{"compound": "AlN", "system": "Mg_Al–Y_Al, charge +1, spin 1, about C1 symmetry, nucleus: N with 2 Al at 1.88 to 1.91 Å, 1 Mg at 2.10 Å and 1 Y at 2.19 Å, with the most spin", "method": "r²SCAN on HSE06 geometries", "C_Q(¹⁴N) [MHz]": 4.24, "local spin population from Voronoi analysis [electrons]": 0.661}
{"compound": "GaN", "system": "Ca_Ga–Mn_Ga, charge 0, spin 3/2, about Cs symmetry, nucleus: N with 1 Mn at 1.77 Å, 2 Ga at 1.97 Å and 1 Ca at 2.29 Å, 1.77 Å from the atom with the most spin", "method": "r²SCAN on HSE06 geometries", "C_Q(¹⁴N) [MHz]": 1.53, "local spin population from Voronoi analysis [electrons]": -0.039}